r²SCAN+D3(BJ) gives monoclinic Hf₃S₄Se₂ (space group #12) a hole effective mass m_h* harmonically averaged over directions of 0.311 m₀.

PBE+D3(BJ) gives monoclinic Hg₃Mg₅Cd₂S₈TeSe (space group #6) a hole effective mass m_h* harmonically averaged over directions of 0.325 m₀.

WC gives monoclinic ZnCdMg₂S₂O₂ (space group #6) (remark: doubtful) a hole effective mass m_h* harmonically averaged over directions of 0.578 m₀.

PBEsol+D3 predicts that AlGa5P3As3 (space group Cm) has a hole effective mass m_h* harmonically averaged over directions of 0.175 m₀.